Simulation summary

Cs2RbTl3I6 (C2/m), -3.6% biaxial strain in the (001) plane
functional: hybrid DFT (HSE06)
calculated band gap: 3.95 eV

yttrium gold oxide (YAuO2) (P63/mmc), +3% [11-20] uniaxial strain
functional: DFT (PBEsol)
remark: without LO-TO splitting
highest zone-center phonon: 682 cm⁻¹

2H-cuprous aluminate
functional: DFT (LDA)
electron effective mass: 0.71 electron masses

tantalum cobalt aluminum arsenide (Ta2Co2AlAs) (I-42d)
functional: SevenNet-0 (machine-learned potential)
elastic constant C11: 208.5 GPa
elastic constant C12: 136.0 GPa
elastic constant C13: 143.1 GPa
elastic constant C33: 197.3 GPa
elastic constant C44: -0.51 GPa

Mo-Pd compound Mo3Pd5 (Pmm2)
functional: EAM (force field)
volume: 15.9 Å³ per atom

HfSbTe4 (C2/m)
functional: MACE-MPA-0 (machine-learned potential)
remark: doubtful: it includes the strain energy of another functional's geometry
formation energy: -0.46 eV per atom

CaCd2S3 (C2/m)
functional: DFT (PBEsol)
remark: without LO-TO splitting
highest zone-center phonon: 276 cm⁻¹

Ba2SnGeO6 (P4/mmm)
functional: r2SCAN+rVV10
volume: 13.0 Å³ per atom